When a Zn atom (bonded to 3 O; 3.89 Å from the defect) at an O vacancy (charge 0; the missing O was bonded to 1 Ga and 3 Zn; nearest metals Zn at 1.6 Å, Zn at 1.7 Å, Ga at 1.8 Å, Zn at 2.3 Å and Zn at 3.5 Å) in a-GaZnO (Ga:Zn = 1:2) is calculated with HSE06 on r²SCAN geometries (remark: such values missed their lab check; a learned potential made the glass), the quadrupole coupling C_Q of ⁶⁷Zn is 47.1 MHz.
We ran r2SCAN meta-GGA on a Zn atom (bonded to 4 O; 3.24 Å from the defect) at an O vacancy holding one H (charge +1; as H on metal; the missing O was bonded to 2 In, 1 Ga and 1 Zn; nearest metals Ga at 1.7 Å, In at 2.2 Å, In at 2.5 Å, Zn at 2.5 Å and Ga at 3.2 Å) in In-Ga-Zn oxide (amorphous, 2:1:3 metal atomic ratio) (remark: such values missed their lab check; a learned potential made the glass; the sign means little, as η is near 1) and found that its quadrupole coupling C_Q of ⁶⁷Zn is 29.4 MHz and its field-gradient asymmetry η is 0.92.
When a Zn atom (bonded to 4 O at 1.94 to 2.00 Å) (the higher in coupling of 2 such) in a-InZnO (In:Zn = 1:5) (defect-free, quenched sample 3) is calculated with r2SCAN meta-GGA (remark: such values missed their lab check; a learned potential made the glass), the quadrupole coupling C_Q of ⁶⁷Zn is 17.4 MHz and the field-gradient asymmetry η is 0.54.
When a Zn atom (bonded to 4 O at 1.96 to 2.03 Å) in melt-quenched amorphous InGaZnO4 (quench rate 3 K/ps) (defect-free, quenched sample 6) is calculated with HSE06 on r²SCAN geometries (remark: such values missed their lab check; a learned potential made the glass), the quadrupole coupling C_Q of ⁶⁷Zn is 8.4 MHz.
When a Zn atom (bonded to 3 O and 1 H; to 5 O without the defect; 1.67 Å from the defect) at an O vacancy holding one H (charge -1; as H on metal; the missing O was bonded to 1 In, 2 Ga and 1 Zn; nearest metals Ga at 1.7 Å, Zn at 2.1 Å, In at 2.3 Å, Ga at 2.6 Å and Ga at 3.4 Å) in In-Ga-Zn oxide (amorphous, 1:4:1 metal atomic ratio) is calculated with LAK on r²SCAN geometries (remark: such values missed their lab check; a learned potential made the glass; metals trap two of the electrons, and in HSE06 such forms are almost never as stable as charge +1; includes a lasting rearrangement of the glass), the quadrupole coupling C_Q of ⁶⁷Zn is 26.2 MHz.
When a Zn atom (bonded to 4 O; 3.63 Å from the defect) at an O vacancy holding one H (charge -1; as H on metal; the missing O was bonded to 1 In and 3 Zn; nearest metals In at 1.7 Å, Zn at 1.9 Å, Zn at 2.0 Å, Zn at 2.2 Å and Zn at 3.1 Å) in a-InZnO (In:Zn = 1:3) is calculated with LAK on r²SCAN geometries (remark: such values missed their lab check; a learned potential made the glass; it may ionize in a larger cell; metals trap two of the electrons, and in HSE06 such forms are almost never as stable as charge +1; the sign means little, as η is near 1), the quadrupole coupling C_Q of ⁶⁷Zn is 20.5 MHz.
When a Zn atom (bonded to 4 O; 3.64 Å from the defect) at an O vacancy holding one H (charge -1; as H on metal; the missing O was bonded to 3 Ga; nearest metals Ga at 1.6 Å, Ga at 1.7 Å, Ga at 2.2 Å, Zn at 3.3 Å and Ga at 3.5 Å) in a-GaZnO (Ga:Zn = 2:1) is calculated with HSE06 on r²SCAN geometries (remark: such values missed their lab check; a learned potential made the glass; metals trap two of the electrons), the quadrupole coupling C_Q of ⁶⁷Zn is -16.0 MHz.
When a Zn atom (neighbours O at 1.98, 2.02, 2.06 and 2.19 Å; H at 1.85 Å; nearest metal Ga at 2.87 Å; 1.75 Å from the defect) at an O vacancy holding two H (charge 0; as two H on metals; the missing O was bonded to 1 In, 2 Ga and 1 Zn; nearest metals Ga at 1.7 Å, Zn at 1.8 Å, In at 2.2 Å, Ga at 3.1 Å and In at 3.7 Å) in In-Ga-Zn oxide (amorphous, 2:1:1 metal atomic ratio) is calculated with HSE06 on r²SCAN geometries (remark: such values missed their lab check; a learned potential made the glass), the quadrupole coupling C_Q of ⁶⁷Zn is 20.3 MHz and the field-gradient asymmetry η is 0.70.